Computed values

- PbSi2Ge3 (P3m1, trigonal), neutral Ge_i, 24-atom host supercell: DFT-PBE largest displacement of a host atom 1.852 Å